Computed values

Formula	Space group	Case	Theory	Remark	Result	lab value
SrPtCu4	P-6m2	Eu substitutional on Sr (EuSr), 1-in-6 replacement	PBEsol	-	unit cell dimension a 5.174 angstrom; cell parameter along the c axis 4.091 angstrom; ⟨d⟩ from the doped site to its 18 NNs 3.175 angstrom; ΔV/V (per-atom volumes) -0.439 %	-
(100)-oriented SrAu2Zn2 surface	I4/mmm	thickness t = 4.2 Å	SevenNet-0 (machine-learned potential)	-	γ_surf 0.65 J/m^2	-
(11-20)-oriented Ca2H3Br surface	P-3m1	thickness t = 11.6 Å	MGGAC	-	calculated VBM–CBM gap 3.11 eV	-
(100)-oriented TiNiGe2 surface	P4/nmm	thickness t = 11.0 Å	AM05	doubtful: it includes the strain energy of another functional's geometry	γ_surf 1.88 J/m^2	-
tetragonal SrHfO3	I4/mcm	Re substituting for Hf, 1 in 8	HSE06	-	calculated maximum gap around the Fermi energy 2.875 eV; calculated HOMO-LUMO energy gap ΔEHL 2.875 eV; net spin magnetic moment per cell 3 Bohr magnetons	undoped SrHfO3 (cubic perovskite, Pm-3m): band gap 6.1 eV
Ca6SeTe5	C2/m	-	PET-MAD-S 1.6+D3(BJ) (machine-learned potential)	-	θD from elastic constants 270.6 K	-
(001)-oriented HfCoAl2 surface	Cmcm	thickness t = 16.5 Å	LDA	-	workfunction 4.16 eV	-
Mg3Pd4Al2	P-3m1	-	SevenNet-0 (machine-learned potential)	-	mean atomic volume 15.7 A^3/atom	-